Rb₂CuI₂Cl₂ (Cmce) by r²SCAN+U+rVV10 -> mean Bader charge (Rb) 0.84 e, mean Bader charge (Cu) 0.81 e, mean Bader charge (I) -0.57 e, mean Bader charge (Cl) -0.68 e
Sc4FeGa12 (Im-3m) by DFT (r2SCAN) -> mean Bader charge (Sc) 1.46 e, mean Bader charge (Fe) -0.23 e, mean Bader charge (Ga) -0.47 e
TiNiRhAl (F-43m) by DFT (r2SCAN) -> mean Bader charge (Ti) 1.47 e, mean Bader charge (Ni) -0.94 e, mean Bader charge (Rh) -2.24 e, mean Bader charge (Al) 1.71 e
Bi₂CuSnSe₅ (Cmc2₁) by r²SCAN+rVV10 -> mean Bader charge (Bi) 1.08 e, mean Bader charge (Cu) 0.43 e, mean Bader charge (Sn) 1.09 e, mean Bader charge (Se) -0.74 e
Ag₂HgOCl₂ (Cmc2₁) by DFT (r2SCAN) -> mean Bader charge (Ag) 0.59 e, mean Bader charge (Hg) 0.98 e, mean Bader charge (O) -0.96 e, mean Bader charge (Cl) -0.60 e
K₅WO₆ (C2/m) by DFT (r2SCAN) -> mean Bader charge (K) 0.83 e, mean Bader charge (W) 3.11 e, mean Bader charge (O) -1.21 e
IrV₂S₄ (C2/m) by DFT (r2SCAN) -> mean Bader charge (Ir) 0.56 e, mean Bader charge (V) 1.41 e, mean Bader charge (S) -0.85 e
Sr₂Pt₉Al₁₆ (Immm) by DFT (r2SCAN) -> mean Bader charge (Sr) 1.37 e, mean Bader charge (Pt) -3.64 e, mean Bader charge (Al) 1.87 e